Calculated properties

an N vacancy with added 2 H near the interface of Si3N4 on Si(001) (0.3 Å into the amorphous Si3N4 from interface 1) was studied in TASK (remark: one site in one model; shallow levels aren't counted), where its most stable defect charge state with the Fermi energy at the top of the silicon valence band equals 1 e and its stable charge state at the Si CBM equals -1 e.

Within HISS, near-interface H interstitial in HfSiO4/Si(001) (0.2 Å into the amorphous HfSiO4 from interface 2, the lower (001) face of Si against HfSiO4, bonded to 1 O at charge +1, bonded to 1 Si at charge -1) (remark: one site in one model; shallow levels aren't counted; its depth differs with its charge) is found to have a most stable defect charge state with the Fermi energy at the top of the silicon valence band of 1 e and a stable charge state at the Si CBM of -1 e.